Calculated properties

Q: What does r2SCAN+rVV10 give for a self-trapped hole (STH) in SbSe$_{2}$ (C2/m) (remark: no self-trapped carrier was found)?
A: The polaron self-trapping energy is 0.00 eV.

Q: What does r2SCAN with HSE06 band edges give for the molybdenum interstitial (Mo$_{i}$) in aluminum nitride (remark: further charges may be stable)?
A: The PL band width W(300 K) for electron capture by the +2 state is 0.57 eV.